[TASK] YAgSeS [P3m1], m/n superlattice, m = 1, n = 1: hole mass (harmonic mean over directions) = 0.508 m_e
[r2SCAN+SOC] RbCaAuS2 [Cmme]: hole mass (harmonic mean over directions) = 1.421 m_e
[r2SCAN] RbNaCdSe2 [I-4m2]: hole mass (harmonic mean over directions) = 0.619 m_e
[optB88-vdW] MgCdZnS3 [R3m]: hole mass (harmonic mean over directions) = 0.485 m_e
[r2SCAN] KNaH4N2 [Pm] (remark: doubtful): hole mass (harmonic mean over directions) = 1.529 m_e
[PBEsol] TlGaCl5F [P1] (remark: doubtful): hole mass (harmonic mean over directions) = 2.055 m_e
[optB86b-vdW] Rh4Sb3AsSe4 [R3]: hole mass (harmonic mean over directions) = 0.332 m_e
[r2SCAN+D3(BJ)] Al2TeS4 [C2/m]: hole mass (harmonic mean over directions) = 0.932 m_e
[r2SCAN+D3(BJ)] Ag2Au2TeSe [Cmm2]: hole mass (harmonic mean over directions) = 0.272 m_e, highest zone-centre vibration of the computed cell = 221.6 cm⁻¹
[LDA] Ga2Se5 [C2/m]: hole mass (harmonic mean over directions) = 0.679 m_e
[LDA] K3Bi3TeS2Se3 [Cm] (remark: doubtful): hole mass (harmonic mean over directions) = 0.966 m_e
[r2SCAN+rVV10] CaNa2S2 [P-3m1]: hole mass (harmonic mean over directions) = 1.458 m_e
[BEEF-vdW] LuInSe2 [Cm]: hole mass (harmonic mean over directions) = 0.250 m_e
[WC] ordered Mg0.6Zn0.4O [R-3m]: hole mass (harmonic mean over directions) = 1.121 m_e
[SCAN+rVV10] Bi4S3O4 [Amm2] (remark: doubtful): hole mass (harmonic mean over directions) = 0.631 m_e
[rVV10] ordered W0.5Mo0.5Te1.75Se0.25 [Pm] (remark: doubtful: two programs disagree under rVV10): hole mass (harmonic mean over directions) = 1.528 m_e
[rev-vdW-DF2] HfZr2S5Se [P3m1]: hole mass (harmonic mean over directions) = 0.298 m_e
[r2SCAN] Cu2CdSiSeTe3 [Cm]: hole mass (harmonic mean over directions) = 0.216 m_e
[LDA] TiAuAl [F-43m] (remark: doubtful): hole mass (harmonic mean over directions) = 0.367 m_e
[PBEsol] ordered In0.5Al0.5YN2 [I-4] (remark: doubtful): hole mass (harmonic mean over directions) = 1.992 m_e
[r2SCAN] NaPCO [R-3]: hole mass (harmonic mean over directions) = 1.950 m_e
[PBEsol] MgSnF6 (magnesium hexafluorostannate) [Fm-3m] (remark: doubtful): hole mass (harmonic mean over directions) = 2.812 m_e
[LDA (VWN)] Li2HfCl6 [R-3]: hole mass (harmonic mean over directions) = 1.680 m_e
[r2SCAN+rVV10] BaAuH3 [R3m]: hole mass (harmonic mean over directions) = 1.250 m_e